Simulation summary

When an H atom (neighbours Zn at 1.74 Å (which has 3 O), In at 1.88 Å (4 O); nearest O at 2.88 and 2.92 Å) at an O vacancy holding one H (charge +1; as H on metal; the missing O was bonded to 1 In, 1 Ga and 1 Zn; nearest metals Zn at 1.8 Å, In at 2.0 Å, Ga at 2.5 Å, Ga at 3.3 Å and In at 3.7 Å) in non-crystalline InGaZnO4 formed by cooling at 3 kelvin per picosecond is calculated with LAK on r²SCAN geometries (remark: such values missed their lab check, which had only other elements; a learned potential made the glass), the NQCC C_Q for ²H is 0.075 MHz and the asymmetry parameter η of the electric field gradient tensor is 0.01. When an H atom (of a hydroxyl; nearest O at 0.995 and 1.73 Å; its O has Zn at 2.06 Å (which has 4 O), In at 2.19 Å (6 O)) at interstitial H (charge -1; as a hydroxyl; nearest metals Zn at 2.4 Å, In at 2.8 Å, In at 2.9 Å, In at 3.0 Å and In at 3.1 Å) in a-InZnO (In:Zn = 2:1) is calculated with r²SCAN (remark: such values missed their lab check, which had only other elements; a learned potential made the glass; metals trap two of the electrons, and in HSE06 such forms are almost never as stable as charge +1), the NQCC C_Q for ²H is 0.208 MHz and the asymmetry parameter η of the electric field gradient tensor is 0.03. We ran r²SCAN on an H atom (of a hydroxyl; nearest O at 1.027 and 1.44 Å; its O has In at 2.11 Å (which has 5 O), In at 2.25 Å (4 O), In at 2.46 Å (5 O)) at interstitial H (charge -1; as a hydroxyl; nearest metals In at 2.5 Å, In at 2.7 Å, In at 2.8 Å, In at 2.9 Å and In at 2.9 Å) in amorphous In2O3 (remark: such values missed their lab check, which had only other elements; a learned potential made the glass; it may ionize in a larger cell; metals trap two of the electrons, and in HSE06 such forms are almost never as stable as charge +1; includes a lasting rearrangement of the glass) and found that its NQCC C_Q for ²H is 0.140 MHz and its asymmetry parameter η of the electric field gradient tensor is 0.07. We ran HSE06 on r²SCAN geometries on an H atom (of a hydroxyl; nearest O at 0.981 and 1.87 Å; its O has Zn at 2.00 Å (which has 4 O), Zn at 2.05 Å (4 O), Zn at 2.34 Å (5 O)) at interstitial H (charge +1; as a hydroxyl; nearest metals Zn at 2.3 Å, Zn at 2.4 Å, Ga at 2.6 Å, Zn at 2.7 Å and Zn at 3.1 Å) in a-GaZnO (Ga:Zn = 1:2) (remark: such values missed their lab check, which had only other elements; a learned potential made the glass; includes a lasting rearrangement of the glass) and found that its NQCC C_Q for ²H is 0.248 MHz and its asymmetry parameter η of the electric field gradient tensor is 0.03. We ran HSE06 on r²SCAN geometries on an H atom (neighbours Ga at 1.69 Å (which has 2 O), Zn at 1.90 Å (3 O), Zn at 1.90 Å (4 O); nearest O at 2.47 and 2.55 Å) at an O vacancy holding one H (charge -1; as H on metal; the missing O was bonded to 2 Ga and 2 Zn; nearest metals Ga at 1.1 Å, Ga at 1.7 Å, Zn at 2.3 Å, Zn at 2.4 Å and Zn at 3.5 Å) in a-GaZnO (Ga:Zn = 1:1) (remark: such values missed their lab check, which had only other elements; a learned potential made the glass; metals trap two of the electrons) and found that its NQCC C_Q for ²H is 0.047 MHz and its asymmetry parameter η of the electric field gradient tensor is 0.60. We ran LAK on r²SCAN geometries on an H atom (of a hydroxyl; nearest O at 1.006 and 1.50 Å; its O has In at 2.15 Å (which has 5 O), In at 2.18 Å (7 O), In at 2.32 Å (5 O)) at interstitial H (charge -1; as a hydroxyl; nearest metals Ga at 2.4 Å, In at 2.5 Å, In at 2.7 Å, In at 2.7 Å and In at 2.8 Å) in a-InGaO (In:Ga = 2:1) (remark: such values missed their lab check, which had only other elements; a learned potential made the glass; metals trap two of the electrons, and in HSE06 such forms are almost never as stable as charge +1) and found that its NQCC C_Q for ²H is 0.163 MHz and its asymmetry parameter η of the electric field gradient tensor is 0.03. When an H atom (neighbours Ga at 1.71 Å (which has 4 O), Zn at 1.74 Å (4 O); nearest O at 2.56 and 2.57 Å) at interstitial H (charge -1; as H on metal; nearest metals Ga at 1.7 Å, Zn at 1.7 Å, Ga at 3.0 Å, Ga at 3.1 Å and Ga at 3.2 Å) in a-GaZnO (Ga:Zn = 5:1) is calculated with LAK on r²SCAN geometries (remark: such values missed their lab check, which had only other elements; a learned potential made the glass; usually not the lowest form at this charge; includes a lasting rearrangement of the glass), the NQCC C_Q for ²H is 0.071 MHz and the asymmetry parameter η of the electric field gradient tensor is 0.14. We ran HSE06 on r²SCAN geometries on an H atom (of a hydroxyl; nearest O at 1.008 and 1.63 Å; its O has Ga at 1.87 Å (which has 4 O), Ga at 2.20 Å (5 O), Ga at 2.31 Å (5 O)) at interstitial H (charge +1; as a hydroxyl; nearest metals Ga at 2.2 Å, Ga at 2.4 Å, Ga at 2.7 Å, Ga at 2.7 Å and Ga at 2.8 Å) in amorphous In-Ga oxide (In:Ga = 1:2) (remark: such values missed their lab check, which had only other elements; a learned potential made the glass; includes a lasting rearrangement of the glass) and found that its NQCC C_Q for ²H is 0.175 MHz and its asymmetry parameter η of the electric field gradient tensor is 0.12. When an H atom (neighbours In at 1.76 Å (which has 5 O); nearest O at 2.65 and 2.67 Å) at interstitial H (charge -1; as H on metal; nearest metals In at 1.8 Å, Ga at 2.9 Å, Ga at 3.0 Å, Ga at 3.2 Å and Ga at 3.3 Å) in a-InGaO (In:Ga = 1:1) is calculated with HSE06 on r²SCAN geometries (remark: such values missed their lab check, which had only other elements; a learned potential made the glass; usually not the lowest form at this charge), the NQCC C_Q for ²H is 0.055 MHz and the asymmetry parameter η of the electric field gradient tensor is 0.10. We ran HSE06 on r²SCAN geometries on an H atom (of a hydroxyl; nearest O at 0.978 and 1.98 Å; its O has In at 2.16 Å (which has 6 O), In at 2.22 Å (5 O)) at interstitial H (charge -1; as a hydroxyl; nearest metals Zn at 2.5 Å, In at 2.6 Å, In at 2.8 Å, Zn at 2.8 Å and In at 3.5 Å) in a-InZnO (In:Zn = 1:1) (remark: such values missed their lab check, which had only other elements; a learned potential made the glass; it may ionize in a larger cell; metals trap two of the electrons, and in HSE06 such forms are almost never as stable as charge +1; includes a lasting rearrangement of the glass) and found that its NQCC C_Q for ²H is 0.258 MHz and its asymmetry parameter η of the electric field gradient tensor is 0.03. We ran HSE06 on r²SCAN geometries on an H atom (neighbours Zn at 1.63 Å (which has 3 O), In at 1.87 Å (5 O), In at 2.29 Å (5 O); nearest O at 2.44 and 2.55 Å) at interstitial H (charge -1; as H on metal; nearest metals Zn at 1.6 Å, In at 1.9 Å, In at 2.3 Å, Zn at 3.0 Å and Zn at 3.5 Å) in a-In–Ga–Zn–O with cation ratio In:Ga:Zn = 3:1:1 (remark: such values missed their lab check, which had only other elements; a learned potential made the glass; usually not the lowest form at this charge) and found that its NQCC C_Q for ²H is 0.068 MHz and its asymmetry parameter η of the electric field gradient tensor is 0.54. We ran HSE06 on r²SCAN geometries on an H atom (of a hydroxyl; nearest O at 1.002 and 1.68 Å; its O has Ga at 1.88 Å (which has 5 O), Zn at 1.96 Å (4 O)) at interstitial H (charge +1; as a hydroxyl; nearest metals Zn at 2.3 Å, Ga at 2.3 Å, Zn at 2.8 Å, Ga at 2.9 Å and Ga at 3.0 Å) in a-In–Ga–Zn–O with cation ratio In:Ga:Zn = 1:3:2 (remark: such values missed their lab check, which had only other elements; a learned potential made the glass; includes a lasting rearrangement of the glass) and found that its NQCC C_Q for ²H is 0.189 MHz and its asymmetry parameter η of the electric field gradient tensor is 0.12. We ran HSE06 on r²SCAN geometries on an H atom (of a hydroxyl; nearest O at 0.965 and 2.69 Å; its O has Zn at 2.13 Å (which has 5 O), In at 2.21 Å (6 O), Zn at 2.21 Å (5 O)) at interstitial H (charge -1; as a hydroxyl; nearest metals In at 2.7 Å, Zn at 2.7 Å, Zn at 2.7 Å, Ga at 2.9 Å and Zn at 3.0 Å) in a-In–Ga–Zn–O with cation ratio In:Ga:Zn = 2:1:2 (remark: such values missed their lab check, which had only other elements; a learned potential made the glass; metals trap two of the electrons, and in HSE06 such forms are almost never as stable as charge +1; includes a lasting rearrangement of the glass) and found that its NQCC C_Q for ²H is 0.312 MHz and its asymmetry parameter η of the electric field gradient tensor is 0.04. When an H atom (neighbours In at 1.79 Å (which has 4 O); nearest O at 2.65 and 2.85 Å) at an O vacancy holding one H (charge -1; as H on metal; the missing O was bonded to 2 In, 1 Ga and 1 Zn; nearest metals Ga at 2.1 Å, In at 2.1 Å, Zn at 2.5 Å, In at 2.5 Å and In at 3.6 Å) in a-In–Ga–Zn–O with cation ratio In:Ga:Zn = 3:2:1 is calculated with HSE06 on r²SCAN geometries (remark: such values missed their lab check, which had only other elements; a learned potential made the glass; metals trap two of the electrons, and in HSE06 such forms are almost never as stable as charge +1; includes a lasting rearrangement of the glass), the NQCC C_Q for ²H is 0.055 MHz and the asymmetry parameter η of the electric field gradient tensor is 0.03. When an H atom (of a hydroxyl; nearest O at 0.995 and 1.69 Å; its O has Ga at 1.87 Å (which has 4 O), Ga at 2.15 Å (5 O), In at 2.34 Å (6 O)) at interstitial H (charge +1; as a hydroxyl; nearest metals Ga at 2.2 Å, Zn at 2.4 Å, Ga at 2.7 Å, In at 2.8 Å and In at 2.9 Å) in amorphous In-Ga-Zn oxide (In:Ga:Zn = 1:4:1) is calculated with LAK on r²SCAN geometries (remark: such values missed their lab check, which had only other elements; a learned potential made the glass), the NQCC C_Q for ²H is 0.204 MHz and the asymmetry parameter η of the electric field gradient tensor is 0.06. We ran HSE06 on r²SCAN geometries on an H atom (neighbours In at 1.85 Å (which has 4 O), In at 2.12 Å (5 O), In at 2.25 Å (5 O); nearest O at 2.56 and 2.58 Å) at an O vacancy holding two H (charge 0; as two H on metals; the missing O was bonded to 3 In; nearest metals In at 2.0 Å, In at 2.1 Å, In at 2.2 Å, In at 3.3 Å and Zn at 3.3 Å) in a-InZnO (In:Zn = 5:1) (remark: such values missed their lab check, which had only other elements; a learned potential made the glass) and found that its NQCC C_Q for ²H is 0.054 MHz and its asymmetry parameter η of the electric field gradient tensor is 0.39. We ran r²SCAN on an H atom (of a hydroxyl; nearest O at 0.969 and 2.59 Å; its O has Zn at 2.09 Å (which has 5 O), In at 2.20 Å (6 O), In at 2.29 Å (5 O)) at interstitial H (charge -1; as a hydroxyl; nearest metals Zn at 2.5 Å, In at 2.6 Å, In at 2.8 Å, In at 2.9 Å and In at 3.3 Å) in amorphous In-Ga-Zn oxide (In:Ga:Zn = 10:1:1) (remark: such values missed their lab check, which had only other elements; a learned potential made the glass; it may ionize in a larger cell; metals trap two of the electrons, and in HSE06 such forms are almost never as stable as charge +1) and found that its NQCC C_Q for ²H is 0.291 MHz and its asymmetry parameter η of the electric field gradient tensor is 0.03. When an H atom (of a hydroxyl; nearest O at 0.969 and 2.23 Å; its O has Ga at 1.95 Å (which has 5 O), In at 2.20 Å (6 O)) at interstitial H (charge -1; as a hydroxyl; nearest metals Ga at 2.5 Å, In at 2.7 Å, Ga at 2.7 Å, Ga at 2.9 Å and Ga at 2.9 Å) in a-InGaO (In:Ga = 1:5) is calculated with r²SCAN (remark: such values missed their lab check, which had only other elements; a learned potential made the glass; metals trap two of the electrons, and in HSE06 such forms are almost never as stable as charge +1), the NQCC C_Q for ²H is 0.281 MHz and the asymmetry parameter η of the electric field gradient tensor is 0.08. We ran LAK on r²SCAN geometries on an H atom (of a hydroxyl; nearest O at 0.965 and 2.15 Å; its O has In at 2.20 Å (which has 5 O), In at 2.21 Å (6 O), Zn at 2.38 Å (5 O)) at interstitial H (charge -1; as a hydroxyl; nearest metals Zn at 2.6 Å, Zn at 2.6 Å, In at 2.6 Å, In at 2.6 Å and Ga at 2.7 Å) in a-In–Ga–Zn–O with cation ratio In:Ga:Zn = 5:1:3 (remark: such values missed their lab check, which had only other elements; a learned potential made the glass; metals trap two of the electrons, and in HSE06 such forms are almost never as stable as charge +1; includes a lasting rearrangement of the glass) and found that its NQCC C_Q for ²H is 0.300 MHz and its asymmetry parameter η of the electric field gradient tensor is 0.03. When an H atom (neighbours Zn at 1.64 Å (which has 3 O), Zn at 1.81 Å (3 O); nearest O at 2.67 and 2.72 Å) at an O vacancy holding one H (charge -1; as H on metal; the missing O was bonded to 2 In and 2 Zn; nearest metals Zn at 1.8 Å, Zn at 2.0 Å, In at 2.3 Å, In at 2.7 Å and Zn at 3.4 Å) in a-InZnO (In:Zn = 1:5) is calculated with HSE06 on r²SCAN geometries (remark: such values missed their lab check, which had only other elements; a learned potential made the glass; it may ionize in a larger cell; metals trap two of the electrons, and in HSE06 such forms are almost never as stable as charge +1), the NQCC C_Q for ²H is 0.063 MHz and the asymmetry parameter η of the electric field gradient tensor is 0.31. We ran HSE06 on r²SCAN geometries on an H atom (of a hydroxyl; nearest O at 1.009 and 1.62 Å; its O has Ga at 1.86 Å (which has 4 O), Ga at 1.95 Å (5 O)) at interstitial H (charge +1; as a hydroxyl; nearest metals Ga at 2.4 Å, Ga at 2.4 Å, Ga at 2.6 Å, Ga at 2.7 Å and Ga at 3.4 Å) in Ga2O3 with an amorphous structure (remark: such values missed their lab check, which had only other elements; a learned potential made the glass) and found that its NQCC C_Q for ²H is 0.174 MHz and its asymmetry parameter η of the electric field gradient tensor is 0.08. When an H atom (neighbours Ga at 1.61 Å (which has 3 O), Zn at 1.78 Å (4 O); nearest O at 2.60 and 2.65 Å) at an O vacancy holding one H (charge +1; as H on metal; the missing O was bonded to 1 Ga and 3 Zn; nearest metals Zn at 1.9 Å, Ga at 2.0 Å, Zn at 2.0 Å, Zn at 2.4 Å and Zn at 3.1 Å) in a-GaZnO (Ga:Zn = 1:5) is calculated with LAK on r²SCAN geometries (remark: such values missed their lab check, which had only other elements; a learned potential made the glass), the NQCC C_Q for ²H is 0.074 MHz and the asymmetry parameter η of the electric field gradient tensor is 0.32. We ran LAK on r²SCAN geometries on an H atom (neighbours Ga at 1.60 Å (which has 4 O), Zn at 2.09 Å (4 O); nearest O at 2.38 and 2.47 Å) at interstitial H (charge -1; as H on metal; nearest metals Ga at 1.6 Å, Zn at 2.1 Å, In at 2.8 Å, Zn at 3.0 Å and Zn at 3.2 Å) in a-In–Ga–Zn–O with cation ratio In:Ga:Zn = 1:2:1 (remark: such values missed their lab check, which had only other elements; a learned potential made the glass; usually not the lowest form at this charge) and found that its NQCC C_Q for ²H is 0.066 MHz and its asymmetry parameter η of the electric field gradient tensor is 0.28. When an H atom (neighbours Zn at 1.69 Å (which has 3 O), Zn at 1.81 Å (4 O); nearest O at 2.52 and 2.56 Å) at an O vacancy holding two H (charge 0; as two H on metals; the missing O was bonded to 1 In and 3 Zn; nearest metals In at 2.0 Å, Zn at 2.1 Å, Zn at 2.1 Å, Zn at 2.3 Å and In at 3.3 Å) in amorphous In-Zn oxide (In:Zn = 1:3) is calculated with r²SCAN (remark: such values missed their lab check, which had only other elements; a learned potential made the glass; the sign means little, as η is near 1), the NQCC C_Q for ²H is -0.030 MHz and the asymmetry parameter η of the electric field gradient tensor is 0.96.